We ran r²SCAN on Ge2CSi3N8 [#6] and found that its m_e* is 0.49 m_e.

When a neutral fluorine interstitial in beta-Ge3N4 [#176] (28-atom simulation cell) is calculated with PBE+D3 (remark: doubtful), the net spin magnetisation per cell is 0.183 Bohr magnetons and the largest atomic spin magnetic moment is 0.098 Bohr magnetons.

We ran PET-OMAD-S+D3(BJ) (machine-learned potential) on an isolated sheet of WPBr [#160] (5L) and found that its cleaving energy is 1.06 J/m^2.

We ran GGA-PBEsol on PbZn [#123] (remark: doubtful: the k-mesh, or the interpolation on it, may be too coarse) and found that its bulk elastic modulus is 53 GPa.